crystal; space group; system; functional; remark; electron band mass [m₀]
cubic CdO8Sc4Zn; F-43m; strained +1.5% in shear between [110] and [001]; DFT-r2SCAN; -; 0.41
cadmium dolomite (C2CdMgO6); -; strained +1.8% in shear between [1-100] and [0001]; DFT-PBE; -; 0.89
orthorhombic ordered Zr0.25Ti0.75O2; Immm; +2% isotropic strain within the (001) plane; DFT-r2SCAN; doubtful; 1.11
trigonal ordered MoSe0.25Te1.75; P3m1; +1% isotropic strain within the (0001) plane; DFT-PBE; doubtful; 0.79